According to Stillinger-Weber (force field), ordered Hg<sub>0.2</sub>Cd<sub>0.8</sub>Te [I-4, tetragonal] has a B<sub>0</sub> of 43 GPa.
According to PBE+D3(BJ), In3P2Sb [P3m1] has a B<sub>0</sub> of 55 GPa.
According to PET-OMAD-S (machine-learned potential), SiMoO5 [Amm2] has a B<sub>0</sub> of 219 GPa.
According to PBEsol, rutile germanium dioxide [P4<sub>2</sub>/mnm, tetragonal] has a B<sub>0</sub> of 230 GPa. Experimentally, GeO2 (P42/mnm) has a bulk modulus of 257.6 GPa (rutile, ultrasonics).